Computed values

Compound & Space group & System & Theory & Remark & Substitution energy [eV] \\
\hline
Co$_4$Al$_{13}$ & No. 58 & substitutional Hg on the Al site ($\mathrm{Hg_{Al}}$) (site 8 of 15), substituted fraction x = 1/78 & DFT-LDA & doubtful: it includes the strain energy of another functional's geometry & 1.00 \\
Sc$_5$S$_6$ & No. 12 & substitutional In on the Sc site ($\mathrm{In_{Sc}}$) (site 3 of 3), substituted fraction x = 1/15 & HSE06 hybrid DFT & - & 4.35 \\
TiSnS$_4$ & No. 30 & substitutional In on the Sn site ($\mathrm{In_{Sn}}$), substituted fraction x = 1/4 & PET-MAD-S 1.6 (machine-learned potential) & - & -0.24 \\
NaBiHf2O6 & C2/m & V substituting for Hf, 1 in 6 & r2SCAN+D3(BJ) & doubtful: it includes the strain energy of another functional's geometry & 2.46 \\
MgHg3Zn2S6 & Cm & Se substituting for S (next to 2 Hg and 2 Zn), 1 in 18 & r2SCAN+D3(BJ) & doubtful: it includes the strain energy of another functional's geometry & 0.25 \\
La2IrPt3Si4 & P-4m2 & Pd substituting for Pt (4-fold site), 1 in 12 & r2SCAN+rVV10 & - & 0.41 \\
NbS & No. 156 & substitutional Ga on the Nb site ($\mathrm{Ga_{Nb}}$), substituted fraction x = 1/18 & r2SCAN meta-GGA & - & 2.37 \\
Hf$_3$Ni$_4$Ge$_2$Si$_2$ & No. 12 & substitutional In on the Si site ($\mathrm{In_{Si}}$), substituted fraction x = 1/6 & HSE06 hybrid DFT & - & 2.16 \\
CdO & No. 140 & substitutional Cl on the O site ($\mathrm{Cl_{O}}$), substituted fraction x = 1/16 & MACE-MPA-0 (machine-learned potential) & - & 1.06 \\
AgS2 & Cc & Te substituting for S (site 4 of 4), 1 in 24 & r2SCAN+rVV10+SOC & doubtful: it includes the strain energy of another functional's geometry & 0.52 \\
Ba3SSe2 & P-3m1 & N substituting for S, 1 in 4 & HSE06 hybrid DFT & doubtful: it includes the strain energy of another functional's geometry & 5.20 \\
Sb2Se2Te & R-3m & P substituting for Se, 1 in 14 & rVV10 & - & 1.10 \\
CaAu$_2$Ge$_2$ & No. 139 & substitutional Al on the Ge site ($\mathrm{Al_{Ge}}$), substituted fraction x = 1/10 & AM05 & doubtful: it includes the strain energy of another functional's geometry & -0.25 \\
TiNbWO8 & Amm2 & Ta substituting for Nb, 1 in 4 & DFT-LDA & doubtful: it includes the strain energy of another functional's geometry & -0.70 \\
Fe$_3$Ge & No. 221 & substitutional Ag on the Fe site ($\mathrm{Ag_{Fe}}$), substituted fraction x = 1/24 & MS-B86bl & doubtful: it includes the strain energy of another functional's geometry & 1.72 \\
Ba$_2$Mg$_4$Sn$_3$Ge & No. 21 & substitutional Ag on the Mg site ($\mathrm{Ag_{Mg}}$) (site 3 of 3), substituted fraction x = 1/12 & HSE06 hybrid DFT & - & 0.36 \\